We ran HSE06 on the B–Si complex (B_Al–Si_Al) in wurtzite AlN (charge 0, spin 1/2, about C1 symmetry, nucleus: Al with 4 N at 1.89 to 1.94 Å, 3.09 Å from the atom with the most spin) (remark: the isotropic part lacks core polarization) and found that its smallest-magnitude principal value of the ²⁷Al hyperfine tensor is 27.1 MHz, its aluminum-27 A-tensor principal value ranked second by magnitude is 27.8 MHz and its largest-magnitude principal value of the ²⁷Al hyperfine tensor is 32.9 MHz.